{"compound": "cluster of 4 Re atoms on Ti(0001)", "system": "lowest-energy geometry found, no chemical reaction with the support", "method": "GGA-PBEsol", "remark": "the same calculation in r2SCAN+rVV10 missed its lab check; the program warned about an electronic state; the slab's magnetism may be an artefact", "E_f/atom, referenced to the bulk metal [eV]": 1.00, "binding energy per atom relative to free atoms (positive = bound) [eV]": 7.78, "fragmentation energy into adsorbed clusters of 2 and 2 atoms [eV]": 0.79}
{"compound": "cluster of 6 tungsten atoms on a silanized, (101)-oriented α-cristobalite SiO₂ substrate with 2.4 trimethylsilyloxy and 2.4 OH groups per square nanometre", "system": "lowest-energy geometry found, no chemical reaction with the support", "method": "rev-vdW-DF2", "remark": "the same calculation in r2SCAN+rVV10 missed its lab check; may include a change of the surface itself; an atom lies within the surface; rests on an intact structure that is metastable against reacting with the surface; the program warned about an electronic state", "E_f/atom, referenced to the bulk metal [eV]": 3.49, "binding energy per atom relative to free atoms (positive = bound) [eV]": 5.25, "fragmentation energy into adsorbed clusters of 4 and 2 atoms [eV]": 6.84, "fragmentation energy into adsorbed clusters of 3 and 3 atoms [eV]": 7.31}
{"compound": "cluster of 2 Zn atoms on a single layer of 1T-SnS₂", "system": "lowest-energy geometry found, no chemical reaction with the support", "method": "rev-vdW-DF2", "remark": "the same calculation in r2SCAN+rVV10 missed its lab check; a cluster changed between flat and heaped in this method; the flat form isn't level", "E_f/atom, referenced to the bulk metal [eV]": 0.49, "binding energy per atom relative to free atoms (positive = bound) [eV]": 0.62}
{"compound": "a 4-atom Nb cluster on bare GaN(10-10)", "system": "lowest form found, unreacted with the surface", "method": "rev-vdW-DF2", "remark": "the same calculation in r2SCAN+rVV10 missed its lab check; the flat form isn't level", "E_f/atom, referenced to the bulk metal [eV]": 1.49}